Computed values

| Compound | Space group | Functional | Volume [Å3/atom] |
|---|---|---|---|
| Hf₂ZrW₃N₆ | P3 | BEEF-vdW | 11.8 |
| Li₄Ti₄Pt₄Al₃Ga | I4mm | PBEsol | 14.8 |
| SnGe2 | Imma | PBEsol | 26.6 |
| Ca₄CuSe₅ | Immm | PET-MAD-S 1.6 (machine-learned potential) | 24.5 |
| Ta₅S₈ | C2/m | rev-vdW-DF2 | 17.9 |
| RaZnPF | P4/nmm | r2SCAN | 21.6 |
| Mg₂Sc₆N | Fm3̄m | MACE-MPA-0 (machine-learned potential) | 21.5 |
| BaMgCu | P-62m | r2SCAN | 28.6 |
| Cu3NiO4 | Fmmm | HSE06 | 10.6 |
| Li4Nb4SO7 | Cm | r2SCAN | 10.4 |
| Mg₄Pt₂AgPd₅ | C2/m | PBEsol | 15.4 |
| Ag₇Cu₃ | P4/mmm | r2SCAN | 15.6 |
| In₄Al₄N₂As₅P | Cm | PBEsol | 21.3 |
| SrIrGe3 | I4mm | PBEsol | 19.9 |
| IrNiCuGa₃ | P4mm | r2SCAN | 13.0 |
| WSiO₄ | I4̄m2 | r2SCAN | 10.7 |